Calculated properties

* an isolated pair of neutral B and Cr atoms, lowest electronic state found, relative to the separate atoms: scalar-relativistic r²SCAN (remark: not checked against measurements) interaction energy (0.8 Å apart) 52.54 eV, interaction energy (0.9 Å apart) 29.82 eV, interaction energy (1 Å apart) 17.13 eV, interaction energy (1.1 Å apart) 9.894 eV, interaction energy (1.2 Å apart) 5.552 eV, interaction energy (1.3 Å apart) 2.830 eV
* lanthanum-doped wurtzite Zn0.67Mg0.33O (8.33% of the cation sites) with 4.17% compensating cation vacancies, stress-free, one quasi-random Zn26Mg16La4O48 cell, single domain: GGA-PBEsol (remark: the same calculation in r2SCAN+rVV10 missed its lab check) piezoelectric constant d33 21.8 pm/V, piezoelectric constant d31 -9.3 pm/V, piezoelectric constant d15 -25.8 pm/V, piezoelectric constant d33,f of a clamped film (along c) 11.79 pm/V
* elementary step BH2OCH(CH2N(CH3)2)(CH3)* → BH2* + dmap* over Cu(111), dmap: 1-dimethylamino-2-propoxide: rev-vdW-DF2 (remark: not checked against measurements) reaction energy (each species adsorbed separately) 0.85 eV
* gas-phase dissociation InMe2(OSiMe3) → InMe(OSiMe3) + CH3: ωB97M-V//ωB97X-D3(BJ) (remark: not checked against measurements) bond dissociation energy at 0 K 2.69 eV
* aqueous HF + Si(OH)3(OHf(OH)3) reaction that gives SiF(OH)3 + Hf(OH)4, undissociated molecules at 1 mol/L in pure water, no explicit solvent: PBE0-D3(BJ)/SMD//B3LYP-D4 (remark: checked against only a few measurements; the continuum hydrates HF too weakly) Gibbs energy of reaction at 25 °C -17.5 kJ/mol
* hydroxylated low-quartz SiO2(0001) with 9.7 geminal Si-OH per nm², etch step (*O)2Si(OH)2 + HBr(g) → (*O)2SiBr(OH) + H2O(g) (HBr replacing OH), 1.44 nm² cell: ωB97M-V//r²SCAN+rVV10 (remark: r2SCAN+rVV10 missed its lab check on barriers) activation barrier (from the adsorbed state) 1.01 eV, transition-state energy (relative to the separated reactants) 0.75 eV, reverse barrier (from the adsorbed products) 0.44 eV, overall barrier (largest rise from any state to a later one, desorption included) 1.01 eV
* wurtzite GaN (P6_3mc, No. 186), Ga-site Li complexed with N-site F, in its lowest form at each charge: r²SCAN (remark: not checked against measurements) relaxation volume (charge 0) 3.8 Å³, slope of the formation energy with tensile biaxial strain in the (001) plane (charge 0) -81 meV/%, slope of the formation energy with tensile strain under uniaxial stress along [100] (charge 0, minimum over orientations) -29 meV/%, slope of the formation energy with tensile strain under uniaxial stress along [100] (charge 0, maximum over orientations) -26 meV/%
* elementary step Mo(NH)I3* → MoI3* + NH* on the Mo/N termination of β-Mo2N(001): harmonic transition-state theory on rev-vdW-DF2 (remark: this method missed its lab check on barriers; the program warned about an electronic state; only an estimate, as no saddle converged) log10 of the forward rate constant in s⁻¹ (200 °C) 3.2, log10 of the forward rate constant in s⁻¹ (300 °C) 4.9, log10 of the forward rate constant in s⁻¹ (400 °C) 6.1
* clean (0001) surface of ruthenium, tetrakis(dimethylamido)hafnium adsorbed on a full inhibitor layer of 1,3-dimethylimidazol-2-ylidene (bound by IMe → C5H7N2* + ½ H2; 3.8 per nm²), 1.57 nm² cell, gas at 10 Pa: transition-state theory on optB88-vdW//r²SCAN+rVV10 (remark: not checked against measurements; with estimated vibrations) log10 of the equilibrium fractional coverage by the intact molecule, ignoring reactions (250 °C) -7.7
* amorphous Al2O3 with 7.2 OH per nm², reaction O-H* + MoO2Br2 → O-MoO2Br* + HBr at a full inhibitor layer of bis(dimethylamino)dimethylsilane (bound by SiMe2(NMe2)2 + H* → SiC4H12N* + C2H7N; 1.8 per nm²), 1.11 nm² cell, gas at 10 Pa: transition-state theory on optB88-vdW//r²SCAN+rVV10 (remark: not checked against measurements; an unconfirmed saddle; one patch of a glass that a learned potential made; the slab has a lower form; with estimated vibrations) Arrhenius activation energy of the reaction from the adsorbed state (400 °C) 0.86 eV, log10 of the rate constant of the reaction from the adsorbed state in s⁻¹ (400 °C) 6.8, log10 of the reaction probability per collision (400 °C) -2.0
* free pair of neutral helium and silver atoms, lowest electronic state found, relative to the separate atoms: scalar-relativistic PBE0 (remark: not checked against measurements) interaction energy (0.3 Å apart) 829.1 eV, interaction energy (0.35 Å apart) 572.9 eV, interaction energy (0.4 Å apart) 402.5 eV, interaction energy (0.45 Å apart) 288.1 eV, interaction energy (0.5 Å apart) 210.3 eV, interaction energy (0.6 Å apart) 118.4 eV
* CaF2(111), reaction Ca* + 2 F* + 2 Hhfac(g) → Ca vacancy + Ca(hfac)2(g) + 2 HF(g) at a top Ca atom (originally bonded to 7 F), 1.52 nm² cell: RPBE//r²SCAN+rVV10 (remark: r2SCAN+rVV10 missed its lab check on which materials etch) overall reaction energy per atom removed 3.40 eV